Computed values

Formula & Space group & Method & Result \\
\hline
TaNbRh6 & P4/mmm & HSE06 hybrid DFT & calculated band gap 0.00 eV \\
C6H4S4 & P21/c, No. 14 & r2SCAN+D3(BJ) & lattice constant a 13.66 Å; lattice constant b 3.896 Å; lattice constant c 17.96 Å; density 1.788 g/cm³; mean distance to the nearest neighbour 1.307 Å; β of the conventional cell 127.5 ° \\